Calculated properties

crystal; case; functional; remark; highest temperature of the ALD window (scanned from 50 to 400 °C) [°C]
thermal-mode ALD Rh on Rh(111) (precursor: RhH(CO)4, co-reactant: O3); doses: 10 Pa for 2 s then 100 Pa for 10 s, with 5 s purges; a mean-field microkinetic model on r²SCAN+rVV10//rev-vdW-DF2 (worse than guessing on published processes); "this model missed its lab check; the model has no sink for the precursor's carbon, so any that stays limits growth; no sign that the precursor is stable; the slab's lower magnetic state isn't used"; 100
thermal ALD of CoSi on Co/Si-terminated CoSi(100) using Co(CH2CHCH2)(CO)3, SiHCl3 and H2 in sequence; doses: 10 Pa for 2 s then 100 Pa for 10 s then 100 Pa for 10 s, with 5 s purges; a mean-field microkinetic model on r²SCAN+rVV10//rev-vdW-DF2 (worse than guessing on published processes); "this model missed its lab check; growth from the precursor alone may be false; the model has no sink for the precursor's carbon, so any that stays limits growth; no sign that the precursor is stable; some by-products' volatility is assumed; the slab's lower magnetic state isn't used; a dose's limit may be the assumed depth at some temperatures"; 400
thermal ALD of Ru on Ru(0001) from Ru(dmpd)2, then O3, then H2; doses: 10 Pa for 2 s then 100 Pa for 10 s then 100 Pa for 10 s, with 5 s purges, dmpd: 2,4-dimethylpentadienyl; a mean-field microkinetic model on optB88-vdW//rev-vdW-DF2 (worse than guessing on published processes); "this model missed its lab check; the model has no sink for the precursor's carbon, so any that stays limits growth; no sign that the precursor is stable"; 400
thermal-mode ALD Mo on Mo(110) (precursor: Mo(CH2CHCH2)4, co-reactant: O2); doses: 10 Pa for 2 s then 100 Pa for 10 s, with 5 s purges; a mean-field microkinetic model on rev-vdW-DF2 (worse than guessing on published processes); "this model missed its lab check; the precursor already loosens a ligand as it lands; the model has no sink for the precursor's carbon, so any that stays limits growth; no sign that the precursor is stable; saturation is unsure, as dense layers rebuild the surface; rests on which adsorbates are assumed to crowd each other; the precursor may go on decomposing, so the real window may end far lower; the film may be impure"; 400
WBr5/Si2H6 thermal ALD of WSi2 (WBr5 dosed first) on Si-terminated t-WSi2(112) (t = tetragonal); doses: 10 Pa for 2 s then 100 Pa for 10 s, with 5 s purges; a mean-field microkinetic model on rev-vdW-DF2 (worse than guessing on published processes); "this model missed its lab check; growth from the precursor alone may be false; some by-products' volatility is assumed; saturation is unsure, as dense layers rebuild the surface; rests on which adsorbates are assumed to crowd each other; by-products leave only because the model's crowding weakens their binding; a dose's limit may be the assumed depth at some temperatures"; 400
thermal ALD of Ir on Ir(111) using Ir(acac)3 and H2O; doses: 10 Pa for 2 s then 100 Pa for 10 s, with 5 s purges, acac: acetylacetonate; a mean-field microkinetic model on r²SCAN+rVV10//rev-vdW-DF2 (worse than guessing on published processes); "this model missed its lab check; the model has no sink for the precursor's carbon, so any that stays limits growth; no sign that the precursor is stable"; 400
thermal ALD of Ni2Si on Ni-terminated δ-Ni2Si(100) (axes b < a < c) from Ni(dmap)2, then SiHCl3, then H2; doses: 10 Pa for 2 s then 100 Pa for 10 s then 100 Pa for 10 s, with 5 s purges, dmap: 1-dimethylamino-2-propoxide; a mean-field microkinetic model on optB88-vdW//rev-vdW-DF2 (worse than guessing on published processes); "this model missed its lab check; growth from the precursor alone may be false; the model has no sink for the precursor's carbon, so any that stays limits growth; no sign that the precursor is stable; some by-products' volatility is assumed; a dose's limit may be the assumed depth at some temperatures"; 400
AB-type thermal ALD process (A = NiCp2, B = SiH2I2) for NiSi2 on the Si-terminated NiSi2(111) surface; doses: 10 Pa for 2 s then 100 Pa for 10 s, with 5 s purges; a mean-field microkinetic model on optB88-vdW//rev-vdW-DF2 (worse than guessing on published processes); "this model missed its lab check; growth from the precursor alone may be false; the model has no sink for the precursor's carbon, so any that stays limits growth; no sign that the precursor is stable; some by-products' volatility is assumed"; 350